Computed values

HISS predicts that a (010) slab of FeGeOS (space group #19) (3.6 Å thin film) has a magnetic moment of 0.50 μB per atom. DFT (r2SCAN) gives Au substituting for Mg in Mg2Pb5Se7 (space group P-1) (1 in 4) a lattice parameter a of 4.181 Å, a b of 7.317 Å, a unit-cell parameter c of 13.03 Å, a mean dopant-site bond length (CN = 6) of 2.926 Å and a ΔV_atom/V_atom of 0.495 %.